Task: estimate the DFT (r2SCAN) result for a free-standing (0001) slab, 1.08 nm thick, of osmium in P6₃/mmc (5 atomic layers thick, top surface covered by an ordered chlorine overlayer at 7.7 atoms nm⁻²).
Answer: adsorption height of Cl relative to the highest film atom 2.05 angstrom and d_min(Cl_ads–Os) 2.40 angstrom